With r2SCAN-L, we obtain for the V-Cr-Mo-Al compound V3CrMoAl (I4/mmm) (remark: doubtful: it includes the strain energy of another functional's geometry) a formation energy referenced to the P4/mmm phases of V3Cr2Al and V3Mo2Al of 18.74 meV/atom.